First-principles data

Cu2HgSiSSe3 (Cm, monoclinic) by HSE06 -> average volume per atom 21.9 Å³/atom
Ti2Rh (I4/mmm, tetragonal), Si replacing Ti, 1 in 18 by SOGGA -> ΔE_sub -0.81 eV
Pd6CdGa (P-6m2, hexagonal) by r2SCAN -> mean density of states in a window of roughly ±0.4 eV centred on E_F 0.846 states/eV per atom, frequency of the highest optical mode at Γ in the computed cell 213.9 1/cm
WAs2 (C2/m, monoclinic), vanadium replacing W, 1 in 12 by HSE06 -> mean density of states in a window of roughly ±0.4 eV centred on E_F 0.292 states/eV per atom
NiAs-type SnCu (P63/mmc), As substituting for Cu, 12.5% As by r2SCAN -> a-axis lattice constant 4.229 Å, c 5.020 Å, mean dopant–neighbour distance over the 8 closest atoms 2.802 Å, change in cell volume per atom 4.967 %
Bi2Sb4Se3Te6 (P3m1, trigonal) by r2SCAN+D3(BJ) -> calculated widest gap in the density of states around E_F 0.260 eV, calculated occupied-unoccupied gap 0.260 eV
ordered Na0.5Li0.5O (Cmmm, orthorhombic) by HSE06 -> calculated band gap E_g 4.40 eV
Mg2Rh5CoB2 (P4/mbm), neutral Mg vacancy, 40-atom cell by PBEsol -> mean density of states in a window of roughly ±0.4 eV centred on E_F 0.613 states/eV per atom, spin polarization P close to the Fermi level -31.13 %, net spin magnetization integrated over the cell 10.94 μ_B, maximum site-projected spin moment 2.039 μ_B
HfNb2N (P4/nmm), (100) surface, 4.9 Å film by HSE06 -> calculated band gap E_g 0.00 eV
MoAl5 (C2/c), Sr substituting for Mo, 1 in 6 by HSE06 -> ΔE_sub 4.51 eV
ordered MoReS3.5Se0.5 (Pm, monoclinic) by r2SCAN+D3(BJ)-ATM -> mean density of states in a window of roughly ±0.4 eV centred on E_F 0.409 states/eV per atom
BaSr2CaSb2O (I4mm, tetragonal) by HSE06 -> second-order elastic constant C44 21.24 GPa, formation energy referenced to the I4mm phases of BaSr3Sb2O and BaCa3Sb2O 45.50 meV/atom, Hill-averaged Poisson ratio 0.229, longitudinal wave velocity of the polycrystalline aggregate 3.828 km/s, transverse sound velocity v_t of the polycrystalline aggregate 2.271 km/s, Debye temperature (elastic) 237.7 K
Pd6CuIn (P4/mmm), Pt substituting for Pd (next to 2 Cu, 2 In and 8 Pd), 1 in 24 by HSE06 -> mean density of states in a window of roughly ±0.4 eV centred on E_F 0.636 states/eV per atom
W2MoN3 (P-6m2, hexagonal), (11-20) surface plane, 7.1 Å film by PBEsol -> calculated band gap E_g 0.00 eV
Sr4CaAl9 (R-3m) by optB88-vdW (remark: doubtful: it includes the strain energy of another functional's geometry) -> formation enthalpy -0.34 eV/atom
TlInTiF6 (Cm, monoclinic), Cl replacing F (site 3 of 4), 1 in 24 by SevenNet-l3i5 (machine-learned potential) -> ΔE_sub 2.15 eV